Simulation summary

Task: estimate the r2SCAN+rVV10 result for the (0001) surface of MgSn3Se4S2Cl2 (space group P-3m1).
Answer: γ_surf 0.1 J m⁻²

Q: What does r2SCAN give for hexagonal Na₂TaH₆ (space group No. 189)?
A: The volume per atom is 9 Å^3/atom.

Task: estimate the r2SCAN+rVV10 result for the (021) surface of Ir3Ge2Te (space group Pnma).
Answer: vacuum work function 4.8 eV

Q: What does PBEsol give for rhombohedral Na₂NiBeGa₄As₃ (space group No. 160)?
A: The net magnetic moment μ is 0.0 Bohr magnetons per atom.

Task: estimate the r2SCAN result for tetragonal TlGe₂BO₆ (space group No. 88).
Answer: rigidity modulus 32 GPa and Young's modulus of elasticity 83 GPa

Q: What does r2SCAN+rVV10 give for In5AsP4 (space group Cmc21)?
A: The bulk modulus is 68 GPa.

Task: estimate the r2SCANh result for orthorhombic Ga₄Al₂P₄S₃ (space group No. 44).
Answer: net magnetic moment μ 0.0 Bohr magnetons per atom

Task: estimate the r2SCAN+U+rVV10 result for monoclinic MnZrF₆·5H₂O (space group No. 5).
Answer: volume per atom 9 Å^3/atom